monoclinic Sn3SSe5 (Cm), 2D form, 2 layers by r²SCAN+D3(BJ) (remark: doubtful) => E_vac − E_VBM 6.3 eV